Computed values

| Crystal | System | Functional | Remark | Result |
|---|---|---|---|---|
| CsCl-type NiAl(110) carrying a lone F adsorbate in every surface cell | 93 Å² surface cell | PBEsol + Boltzmann transport | the same calculation in r2SCAN missed its lab check on pure metals | drift-momentum loss fraction 1 − p on electron scattering (specular = 0) 0.247; direction-averaged (ρ − ρ_bulk)·d per surface of a thick film 3.40 μΩ cm nm; excess resistivity × film thickness per surface, thick-film limit, for current flow along [001] 2.85 μΩ cm nm; excess resistivity × film thickness per surface, thick-film limit, for current flow along [1-10] 3.94 μΩ cm nm; cross section for diffuse scattering per defect 5.1 Å²; Δ(ρd) at 1 defect/nm², relative to the clean surface 0.70 μΩ cm nm |
| (100)-oriented cubic A15 Mo3Si with one Cl* adsorbate per cell on its Mo/Si terminating plane | 95 Å² surface cell | r2SCAN + Boltzmann transport | this method missed its lab check on pure metals | drift-momentum loss fraction 1 − p on electron scattering (specular = 0) 0.330; direction-averaged (ρ − ρ_bulk)·d per surface of a thick film 6.59 μΩ cm nm; product of film thickness and extra resistivity from each surface of a thick film, along the less resistive of two surface axes at right angles 6.55 μΩ cm nm; contribution of one surface to (ρ_film − ρ_bulk)·t at large thickness t, along the higher-resistivity of two orthogonal in-plane transport directions 6.63 μΩ cm nm; cross section for diffuse scattering per defect 21.3 Å²; Δ(ρd) at 1 defect/nm², relative to the clean surface 4.24 μΩ cm nm |